Simulation summary

When a Zn atom (bonded to 4 O; 2.91 Å from the defect) at an O vacancy (charge +2; the missing O was bonded to 2 Ga and 1 Zn; nearest metals Zn at 1.8 Å, Ga at 2.2 Å, Ga at 2.3 Å, Zn at 2.9 Å and Zn at 3.4 Å) in amorphous-phase InGaZnO₄ is calculated with DFT-r2SCAN (remark: such values missed their lab check; a learned potential made the glass), the ⁶⁷Zn quadrupole coupling C_Q (eQV_zz/h) is -20.2 MHz and the quadrupolar asymmetry parameter ηQ is 0.45.